DFT results

r²SCAN+SOC predicts that ZnPo (Fm-3m) has a DOS near E$_{F}$ (about ±0.2 eV) of 0.482 states/eV per atom, a Fermi-surface average of v$_{F}$ of 7.125 10⁵ m/s and an energy relative to zinc blende of 204.8 meV atom⁻¹.
r2SCAN meta-GGA predicts that Hf$_{4}$C$_{2}$AsS (P$\bar{6}$m2, hexagonal) (-0.5% [0001] uniaxial strain) has a mean atomic volume of 15.2 Å³ per atom.
r2SCAN meta-GGA predicts that BaTiO$_{3}$ (Pm$\bar{3}$m, cubic) (in the unit cell of BaTaO$_{3}$) has a Poisson's ratio ν$_{H}$ in the Hill approximation of 0.205, a speed of sound (longitudinal, polycrystalline) of 6.723 km s⁻¹, a polycrystalline transverse sound velocity of 4.097 km s⁻¹ and a θ$_{D}$ from elastic constants of 562.4 K. As measured, unstrained BaTiO3 (P4mm) has a Poisson's ratio of 0.3 (ceramic, poled, 5.55 g/cm3), a longitudinal speed of sound of 5.65 km/s (density 5.5 g/cm3) and a transverse speed of sound of 3160 m/s (298 K, poled ceramic, constant D).
DFT (PBEsol) gives ζ-FeZn$_{13}$ ((001)-plane biaxial strain: +2.4%, cell clamped out of plane) (remark: doubtful) an energy relative to the unstrained structure of 11.20 meV atom⁻¹.